Computed values

When the reaction O(surface) + 2 HCl(g) → 2 Cl(surface) + H2O(g) on α-Al2O3(1-102) (initially bare) after replacement of 4.1 O/nm² with 2 Cl per O (1.22 nm² surface cell) is calculated with RPA@PBEsol//r2SCAN+rVV10 (remark: not checked against measurements; a rebuilt layer, which a real surface needn't reach), the mean reaction energy between zero coverage and this coverage is -0.99 eV.
We ran rev-vdW-DF2//r2SCAN+rVV10 on the reaction OH(surface) + 1/2 Br2(g) → Br(surface) + 1/2 O2(g) + 1/2 H2(g) on GaN(10-10), with one OH on each top Ga and one H on each top N, after replacing 2.0 OH per nm² by Br (0.99 nm² cell) (remark: not checked against measurements) and found that its mean reaction energy between zero coverage and this coverage is 1.36 eV.